DFT results

- In1 Rh1 Ru1 Sn1 in F-43m: SOGGA11 lowest ω_opt(Γ) (< 0 if imaginary) 126.6 1/cm
- Ca2 Cu1 O4 in I4/mmm: DFT (PBEsol) volume 11.5 Å³/atom
- Ag1 Al1 Ti1 in P63/mmc: DFT (PBEsol) (remark: without LO-TO splitting) highest-frequency Γ mode without LO–TO splitting 312 1/cm
- Au2 Ge1 Hg1 S2 Se2 in C2: r2SCAN meta-GGA electron effective mass 0.41 m_e
- Al2 B3 N5 in I-4m2, -1% biaxial strain in the (100) plane: DFT (PBEsol) (remark: without LO-TO splitting) highest-frequency Γ mode without LO–TO splitting 1135 1/cm
- K2ThPbSeS3 in Pm: r2SCANh+SOC volume 29.4 Å³/atom
- Al1 Pd1 Y1 Zn2 in Imm2: r2SCAN meta-GGA formation energy per atom -0.59 eV per atom
- Ag2 Cu1 Mg1 in I4/mmm: r2SCAN meta-GGA (remark: without LO-TO splitting) highest-frequency Γ mode without LO–TO splitting 262 1/cm